First-principles data

DFT (r2SCAN) gives TaRuIrCo [Pmmm] (-1% biaxial strain in the (100) plane) an electronic DOS in a window of about ±0.2 eV centered on the Fermi energy of 0.738 states/eV per atom, an average Fermi velocity of 4.300 10⁵ m/s, an energy relative to the unstrained structure of 3.555 meV per atom and a mean in-plane normal stress in the tension-positive convention of -4.209 GPa.

DFT-PBE gives RuSrBaO4 [I4mm] (-1.5% (001) biaxial strain) an electronic DOS in a window of about ±0.2 eV centered on the Fermi energy of 0.472 states/eV per atom, an energy relative to the unstrained structure of 5.707 meV per atom and a mean in-plane normal stress in the tension-positive convention of -4.115 GPa.

vdW-DF-C09 gives GaSbCl [P-3m1] an electronic DOS in a window of about ±0.2 eV centered on the Fermi energy of 0.364 states/eV per atom.

DFT-PBE gives FeCrLa2O6 [Fm-3m] (remark: not the ground state) an electronic DOS in a window of about ±0.2 eV centered on the Fermi energy of 0.509 states/eV per atom, a spin polarization near EF of 22.95 % and a highest spin magnetic moment among all atomic sites of 3.792 Bohr magnetons.

DFT-PBE predicts that CuSnPF [P4/mmm] has an electronic DOS in a window of about ±0.2 eV centered on the Fermi energy of 0.150 states/eV per atom and an average Fermi velocity of 11.79 10⁵ m/s.

In the lab, CuTi (P4/nmm) shows a melting point of 982 °C. DFT-PBEsol gives γ-CuTi an electronic DOS in a window of about ±0.2 eV centered on the Fermi energy of 0.602 states/eV per atom, an average Fermi velocity of 3.928 10⁵ m/s and a melting point of 1219 K.

DFT-PBE gives GaTlSb2 [P4/mmm] an electronic DOS in a window of about ±0.2 eV centered on the Fermi energy of 0.489 states/eV per atom.

PBE+D3(BJ) gives TiPt2Se6 [P-3m1] (+2.4% biaxial strain in the (0001) plane) (remark: doubtful: the average over energy may be far from the value at the Fermi level itself, and can even change the other way) an electronic DOS in a window of about ±0.2 eV centered on the Fermi energy of 0.307 states/eV per atom.

DFT (LDA) predicts that PtZrSb2Br2 [Pm] has an electronic DOS in a window of about ±0.2 eV centered on the Fermi energy of 0.442 states/eV per atom.

vdW-DF-C09 gives CuInNi [I4mm] (3 GPa) an electronic DOS in a window of about ±0.2 eV centered on the Fermi energy of 0.483 states/eV per atom and an average Fermi velocity of 6.805 10⁵ m/s.

DFT-PBE predicts that Pt3TiSi3Ge [Pm] (-1% strain applied along the [010] axis) has an electronic DOS in a window of about ±0.2 eV centered on the Fermi energy of 0.550 states/eV per atom.

DFT-PBE gives a sheet of SnSSe (on the lattice of WSSe) an electronic DOS in a window of about ±0.2 eV centered on the Fermi energy of 0.636 states/eV per atom.

rev-vdW-DF2 gives Ag3As [Pmm2] (-1% (001) biaxial strain) an electronic DOS in a window of about ±0.2 eV centered on the Fermi energy of 0.312 states/eV per atom, an average Fermi velocity of 7.376 10⁵ m/s, an energy relative to the unstrained structure of 0.942 meV per atom and a mean in-plane normal stress in the tension-positive convention of -0.965 GPa.

SCAN gives BiInNi4 [P-6m2] an electronic DOS in a window of about ±0.2 eV centered on the Fermi energy of 0.695 states/eV per atom.

DFT-PBE gives TiTaW2N4 [P2/m] (at 2.5 GPa) an electronic DOS in a window of about ±0.2 eV centered on the Fermi energy of 0.528 states/eV per atom.

DFT (r2SCAN) predicts that Sn2Ag5Zr [Pmm2] (+2% (100) biaxial strain) has an electronic DOS in a window of about ±0.2 eV centered on the Fermi energy of 0.410 states/eV per atom, an energy relative to the unstrained structure of 5.934 meV per atom and a mean in-plane normal stress in the tension-positive convention of 2.387 GPa.

PW91 predicts that cubic LaFeO3 [Pm-3m] (at 2.5 GPa) has an electronic DOS in a window of about ±0.2 eV centered on the Fermi energy of 0.491 states/eV per atom and a spin polarization near EF of -58.30 %.

optB88-vdW predicts that MgSr4Li [I422] has an electronic DOS in a window of about ±0.2 eV centered on the Fermi energy of 1.022 states/eV per atom.

DFT-PBEsol gives RuBiO3 [R3c] (+1% (11-20) biaxial strain) an electronic DOS in a window of about ±0.2 eV centered on the Fermi energy of 0.644 states/eV per atom, an energy relative to the unstrained structure of 1.281 meV per atom and a mean in-plane normal stress in the tension-positive convention of 1.825 GPa.

rSCAN gives Au3Li [Pm-3m] (remark: doubtful) an electronic DOS in a window of about ±0.2 eV centered on the Fermi energy of 0.302 states/eV per atom and an average Fermi velocity of 7.939 10⁵ m/s.

DFT-PBE predicts that SmO [F-43m] (12 GPa) has an electronic DOS in a window of about ±0.2 eV centered on the Fermi energy of 3.488 states/eV per atom, an average Fermi velocity of 0.307 10⁵ m/s, a spin polarization near EF of 99.25 %, a highest spin magnetic moment among all atomic sites of 5.452 Bohr magnetons and a relative enthalpy (rocksalt structure taken as zero) of 363.0 meV per atom.

rev-vdW-DF2 predicts that h-RuZrP [P-62m] has an electronic DOS in a window of about ±0.2 eV centered on the Fermi energy of 0.637 states/eV per atom.

LAK predicts that RuCuBaAs2 [I-4m2] (+1.5% (001) biaxial strain) has an electronic DOS in a window of about ±0.2 eV centered on the Fermi energy of 0.657 states/eV per atom.

DFT-PBEsol gives BiAuNi2 [Fm-3m] an electronic DOS in a window of about ±0.2 eV centered on the Fermi energy of 0.546 states/eV per atom and an average Fermi velocity of 5.263 10⁵ m/s.